DFT results

LaHg<sub>2</sub>Tl (space group Fm-3m, #225) by PBEsol => lowest optical phonon at the zone centre (negative if imaginary) 70.46 cm⁻¹
Ga<sub>4</sub>BNAs<sub>4</sub> (space group Imm2, #44) by PET-OMAD-S (machine-learned potential) => lowest optical phonon at the zone centre (negative if imaginary) -626.4 cm⁻¹
TaAg<sub>6</sub>Sb (space group P4/mmm, #123) by r²SCAN => lowest optical phonon at the zone centre (negative if imaginary) 53.54 cm⁻¹
ScPt<sub>6</sub>Zn (space group P4/mmm, #123) by HSE06 => lowest optical phonon at the zone centre (negative if imaginary) 82.51 cm⁻¹
Sc<sub>3</sub>Ru<sub>2</sub>Zn<sub>4</sub> (space group C2/m, #12) by PET-OMat-S (machine-learned potential) => lowest optical phonon at the zone centre (negative if imaginary) 78.02 cm⁻¹
Co<sub>2</sub>CuNi<sub>2</sub>Al<sub>5</sub> (space group Amm2, #38) by PET-OMat-S (machine-learned potential) => lowest optical phonon at the zone centre (negative if imaginary) 52.83 cm⁻¹
C8H12 (space group C2/c), at 6 GPa by rVV10 => lowest optical phonon at the zone centre (negative if imaginary) 110.0 cm⁻¹
KBiCl6 (space group R-3m) by PET-OMat-S (machine-learned potential) => lowest optical phonon at the zone centre (negative if imaginary) -49.31 cm⁻¹
IrPt<sub>2</sub>Ge<sub>4</sub> (space group C2/m, #12) by PET-OMAD-S (machine-learned potential) => lowest optical phonon at the zone centre (negative if imaginary) 74.50 cm⁻¹
Ag<sub>3</sub>SeH (space group Pm-3m, #221) by PBEsol => lowest optical phonon at the zone centre (negative if imaginary) -111.9 cm⁻¹
CsRbCa<sub>2</sub>Sb<sub>2</sub> (space group P4mm, #99) by PET-OMat-S (machine-learned potential) => lowest optical phonon at the zone centre (negative if imaginary) 44.10 cm⁻¹
PdS<sub>5</sub> (space group C2/m, #12) by PBEsol => lowest optical phonon at the zone centre (negative if imaginary) -226.8 cm⁻¹